Calculated properties

At the scalar-relativistic ωB97M-V level, the gallium–tellurium neutral-atom pair in isolation (lowest-energy state found, with respect to the isolated atoms) (remark: not checked against measurements) shows an energy relative to the separated atoms at R = 0.3 Å of 9725.3 eV, an energy relative to the separated atoms at R = 0.35 Å of 6552.2 eV, an energy relative to the separated atoms at R = 0.45 Å of 3267.9 eV, an energy relative to the separated atoms at R = 0.5 Å of 2335.9 eV, an energy relative to the separated atoms at R = 0.6 Å of 1292.4 eV and an energy relative to the separated atoms at R = 0.7 Å of 770.0 eV.
At the scalar-relativistic MP2 level, an isolated pair of neutral Co and In atoms (lowest electronic state found, relative to the separate atoms) (remark: not checked against measurements; less sure, as one determinant describes the pair poorly) shows an energy relative to the separated atoms at R = 1.2 Å of 63.12 eV and an energy relative to the separated atoms at R = 1.4 Å of 24.63 eV.